Calculated properties

Q: What does r²SCAN+D3(BJ) give for BeAg2SnTe2Se2 (C2)?
A: The mixing enthalpy with respect to I-4 BeAg₂SnSe₄ and I-4 BeAg₂SnTe₄ is 12.38 meV/atom.